First-principles data

| Formula | Space group | Theory | Remark | Calculated VBM–CBM gap [eV] |
|---|---|---|---|---|
| Br₇K₂Pu₂ | #65 | hybrid DFT (HSE06) | - | 0.0 |
| Cl₅Cs₂FU | #8 | hybrid DFT (HSE06) | - | 3.4 |
| C2H8AuBrN4S2 | C2/c | hybrid DFT (HSE06) | - | 3.8 |
| Au₂Er₂Sn | #136 | hybrid DFT (HSE06) | 4f levels left out | 0.0 |
| F₂K₄O | #55 | hybrid DFT (HSE06) | - | 3.2 |
| BrNaO₂Se | #11 | hybrid DFT (HSE06) | - | 2.6 |
| NaS₆Ta | #9 | hybrid DFT (HSE06) | - | 2.8 |
| Sc2Pd4Al3 | Cmce | DFT (r2SCAN) | - | 0.0 |